Simulation summary

* orthorhombic Zr5Rh [No. 63]: DFT-r2SCAN density 7.11 g/cm³, energy above competing phases 37 meV/atom, cohesive energy 5.91 eV/atom, states at Fermi level 1.07 per eV per atom
* rhombohedral RbCrF6 [No. 148]: r²SCAN+U density 3.49 g/cm³, energy above competing phases -53 meV/atom
* monoclinic Mg2NbN3 [No. 15]: DFT-r2SCAN density 4.88 g/cm³, energy above competing phases 17 meV/atom, cohesive energy 5.26 eV/atom
* tetragonal Cs5AgO2Te [No. 123]: DFT-r2SCAN density 4.38 g/cm³, energy above competing phases 1 meV/atom, cohesive energy 2.71 eV/atom